Computed values

* LiBa₃N in P6₃/mmc, (101̄1)-oriented surface, 2 Ba termination above N and, on the other side, Li termination above Ba: r²SCAN+rVV10 average surface formation energy 0.39 J m⁻², mean tensile surface stress averaged over in-plane directions 0.3 N/m
* Pr2Ni5B4 in C2/m, (001) surface, ending in Ni over Pr and, on the other side, ending in Pr over B: r2SCAN average surface formation energy 1.45 J m⁻², mean tensile surface stress averaged over in-plane directions 1.8 N/m
* VRh in P4/mmm, (001) surface, ending in V over Rh and, on the other side, ending in Rh over V: r2SCAN average surface formation energy 2.96 J m⁻², mean tensile surface stress averaged over in-plane directions 2.7 N/m
* Be₂Sn₂As₃P in C2, (001)-oriented surface, As termination above Sn and, on the other side, Sn termination above As: r2SCAN average surface formation energy 1.17 J m⁻², mean tensile surface stress averaged over in-plane directions 1.5 N/m
* Sr3Al2NbO9 in P-3m1, (0001) surface, ending in half a plane of Al over SrO3: r2SCAN average surface formation energy 1.79 J m⁻², mean tensile surface stress averaged over in-plane directions -2.5 N/m
* Ag2InGaTe2Se2 in C2, (11-1) surface, ending in Te over Ga and, on the other side, ending in Ag over Se: r²SCAN+rVV10 average surface formation energy 0.45 J m⁻², mean tensile surface stress averaged over in-plane directions 0.1 N/m
* AgCd2GaO4 in I-42m, (112) surface, ending in O over AgCd2Ga and, on the other side, ending in 2 O over O: r2SCAN average surface formation energy 0.95 J m⁻², mean tensile surface stress averaged over in-plane directions 0.4 N/m
* Mg2ZnTe3 in Cc, (101) surface, ending in Mg2ZnTe3 over Mg2ZnTe3: r²SCAN+rVV10 average surface formation energy 0.45 J m⁻², mean tensile surface stress averaged over in-plane directions 0.2 N/m
* Ag2Te2O7 in Imma, (101) surface, ending in 2 O over 2 O and AgTe3 and, on the other side, ending in 2 O over O: r2SCAN average surface formation energy 1.03 J m⁻², mean tensile surface stress averaged over in-plane directions 1.6 N/m
* Ho2Pd2In in P4/mbm, (110) surface, ending in half a plane of Ho over 2 In and, on the other side, ending in half a plane of Ho over Pd: r2SCAN average surface formation energy 1.37 J m⁻², mean tensile surface stress averaged over in-plane directions 1.1 N/m
* Ho3Mn3Ga2Si in P-62m, (10-10) surface, ending in Ho over Ga and Mn: r2SCAN average surface formation energy 1.63 J m⁻², mean tensile surface stress averaged over in-plane directions 1.4 N/m
* FeNi₂Rh in P4/mmm, (100)-oriented surface, FeNi termination above NiRh and, on the other side, NiRh termination above FeNi: r2SCAN average surface formation energy 2.54 J m⁻², mean tensile surface stress averaged over in-plane directions 2.5 N/m
* Ni₇Ge₄ in Imm2, (103)-oriented surface, Ge termination above Ni₇Ge₃ and, on the other side, Ni₇Ge₃ termination above Ge: r2SCAN average surface formation energy 1.45 J m⁻², mean tensile surface stress averaged over in-plane directions 3.2 N/m
* ordered inverse spinel magnesium orthotitanate, (001)-oriented surface, a half-occupied layer of Mg termination above O: r2SCAN average surface formation energy 1.20 J m⁻², E_SS − E_V (filled surface states) 0.35 eV, mean tensile surface stress averaged over in-plane directions 1.4 N/m
* La₅AuSe₄ in Immm, (001)-oriented surface, a half-occupied layer of LaSe termination above LaSe, LaSe and LaAu and, on the other side, a half-occupied layer of LaSe termination above LaSe and LaAu: r²SCAN+rVV10 average surface formation energy 1.03 J m⁻², mean tensile surface stress averaged over in-plane directions 0.9 N/m
* Cu₂CoSn₃S₈ in R3̄m, (011̄2)-oriented surface, a half-occupied layer of Cu termination above S and, on the other side, a half-occupied layer of Cu termination above CoSnS₄: r2SCAN average surface formation energy 0.50 J m⁻², mean tensile surface stress averaged over in-plane directions 1.2 N/m
* HoHg in Pm-3m, (111) surface, ending in Ho over Hg and, on the other side, ending in Hg over Ho: r2SCAN average surface formation energy 1.17 J m⁻², mean tensile surface stress averaged over in-plane directions 1.3 N/m
* half-Heusler ScPdSb, (111)-oriented surface, Sb termination above Pd and, on the other side, Sc termination above Pd: r2SCAN average surface formation energy 1.61 J m⁻², mean tensile surface stress averaged over in-plane directions 0.1 N/m
* CoRh₂Se₄ in C2/m, (100)-oriented surface, 2 Se termination above Rh and, on the other side, Co termination above 2 Se: r2SCAN average surface formation energy 0.70 J m⁻², mean tensile surface stress averaged over in-plane directions 1.4 N/m
* Mg₃V₂Al₁₈ in Fd3̄m, (111)-oriented surface, Mg termination above 3 Al and, on the other side, 3 Al termination above 3 Al and 6 Al: r2SCAN average surface formation energy 1.10 J m⁻², mean tensile surface stress averaged over in-plane directions 2.2 N/m
* pilsenite (Bi4Te3) in R-3m, (10-14) surface, ending in Te over Bi and, on the other side, ending in Bi over Bi: r²SCAN+rVV10 average surface formation energy 0.51 J m⁻², mean tensile surface stress averaged over in-plane directions 0.3 N/m
* antiperovskite manganese copper nitride, (110)-oriented surface, MnCuN termination above 2 Mn and, on the other side, 2 Mn termination above MnCuN: r2SCAN average surface formation energy 1.88 J m⁻², mean tensile surface stress averaged over in-plane directions 1.0 N/m
* Li₂AgPb in F4̄3m, (111)-oriented surface, Li termination above Pb and, on the other side, Li termination above Ag: r2SCAN average surface formation energy 0.57 J m⁻², mean tensile surface stress averaged over in-plane directions 0.0 N/m
* W₂As₃ in C2/m, (201̄)-oriented surface, As termination above W and, on the other side, As termination above As: r2SCAN average surface formation energy 1.41 J m⁻², mean tensile surface stress averaged over in-plane directions 1.4 N/m